First-principles data

We ran r2SCAN on Ir4LaGe6 (space group I-42m) and found that its G is 68 GPa and its tensile modulus is 178 GPa.
When Cu10Sn3 (space group P63/m) is calculated with r²SCAN+rVV10, the bulk modulus B_0 is 135 GPa.
When AlNiHf(20-21) surface (space group P-62m) (nonmagnetic calculation) is calculated with r2SCAN, the E_surf is 2.2 J m-2.
We ran HSE06 on HfMn8Ca8Si7O32 (space group Cm) and found that its E_f is -2.8 eV per atom.
We ran r2SCAN on Aurivillius-phase barium bismuth tantalate(310) surface (space group I4/mmm) and found that its E_surf is 1.0 J m-2.
We ran r2SCAN on PdSi7O16 (space group C2) (remark: the magnetic order is undecided) and found that its largest atom-resolved magnetic moment is 0.70 Bohr magnetons, its magnetization is 0.06 T and its ferromagnetic stabilization energy relative to the lowest competing magnetic order is 0.0 meV per magnetic atom.
We ran r2SCAN on SrCdAl3 (space group I4mm) and found that its bulk modulus B_0 is 57 GPa.
When RuHg3Mg8S12 (space group P1) is calculated with r2SCAN, the E_f is -1.1 eV per atom.
We ran r²SCAN+U on Zn2MnPd2O8 (space group C2/m) and found that its bulk modulus B_0 is 151 GPa.
We ran r2SCAN on AlPd (space group R-3) and found that its net spin moment is 0.0 μ_B/atom.
We ran r2SCAN on Ag4Ge (space group I4/m) and found that its cell volume per atom is 17 A^3/atom.
We ran HSE06 on TiBaTeO6 (space group P312) and found that its calculated E_g (direct) is 4.16 eV.
We ran r2SCAN on TiGeSe (space group P4/nmm) and found that its E_f is -0.9 eV per atom.
We ran r²SCAN+rVV10 on a neutral Se vacancy in Cs2Pb2Se3 (space group C2/c) and found that its total magnetic moment difference (cell with one vacancy minus perfect cell) is 0.00 Bohr magnetons.
We ran r2SCAN on Fe3CoGa (space group Cm) and found that its volumetric mass density is 8.23 g/cm^3, its energy above the lowest-energy combination of other phases is 57 meV per atom, its cohesive energy E_c is 4.43 eV per atom and its DOS at the Fermi level is 0.44 per eV per atom.
We ran HSE06 on AlCdSbS (space group R3m) and found that its calculated E_g is 1.0 eV.